Compound, Symmetry, Case, Functional, Density of states within about 0.4 eV of the Fermi level [states/eV per atom]
LaCo3CuC, P6/mmm, "P substituting for C, 1 in 6", optB88-vdW, 0.824